{"compound": "model of the nitrided Ge(001)–GeO₂ interface", "system": "Ge atom (bonded to 1 F at 1.75 Å and 3 Ge at 2.40 to 2.44 Å; bonded to the added F; 1.1 Å into the Ge from the interface) at a Ge dangling bond (backed by three Ge) with added F (charge 0; 0.7 Å into the Ge from the interface) in a stack", "method": "HSE06 ΔSCF", "remark": "atoms' shifts narrowly missed their lab check; one small model of the interface", "Ge 2p chemical shift relative to the same atom in the absence of the defect [eV]": 0.66}